First-principles data

Calculations on an In atom (bonded to 6 O at 2.12 to 2.59 Å) in InGaZnO4 (amorphous) (defect-free, melt-quenched sample 7) with r²SCAN with semicore states (remark: such values missed their lab check, which had only other elements; a learned potential made the glass) yield a ¹¹⁵In quadrupole coupling C_Q (eQV_zz/h) of -210 MHz.
Calculations on an In atom (bonded to 5 O and 1 H; to 6 O without the defect; 2.36 Å from the defect) at an O vacancy holding one H (charge -1; as H on metal; the missing O was bonded to 3 In and 1 Ga; nearest metals Ga at 1.3 Å, In at 1.7 Å, In at 2.6 Å, In at 2.6 Å and In at 3.7 Å) in amorphous indium-gallium oxide (3:1 In:Ga) with LAK on r²SCAN geometries (remark: such values missed their lab check, which had only other elements; a learned potential made the glass; metals trap two of the electrons, and in HSE06 such forms are almost never as stable as charge +1) yield a ¹¹⁵In quadrupole coupling C_Q (eQV_zz/h) of 168 MHz.
Calculations on an In atom (bonded to 5 O and 1 H; to 6 O without the defect; 2.21 Å from the defect) at an O vacancy holding two H (charge 0; as two H on metals; the missing O was bonded to 2 In and 1 Ga; nearest metals Ga at 1.9 Å, In at 2.1 Å, In at 2.2 Å, Ga at 3.6 Å and In at 3.7 Å) in amorphous indium-gallium oxide (1:1 In:Ga) with HSE06 on r²SCAN geometries (remark: such values missed their lab check, which had only other elements; a learned potential made the glass) yield a ¹¹⁵In quadrupole coupling C_Q (eQV_zz/h) of 124 MHz.
Calculations on an In atom (bonded to 5 O; to 6 O without the defect; 2.39 Å from the defect) at an O vacancy (charge 0; the missing O was bonded to 4 In; nearest metals In at 1.7 Å, In at 1.9 Å, In at 2.4 Å, In at 2.7 Å and In at 3.6 Å) in amorphous InGaZnO_x (In/Ga/Zn molar ratio 2/1/1) with LAK on r²SCAN geometries (remark: such values missed their lab check, which had only other elements; a learned potential made the glass; the sign means little, as η is near 1) yield a ¹¹⁵In quadrupole coupling C_Q (eQV_zz/h) of 318 MHz.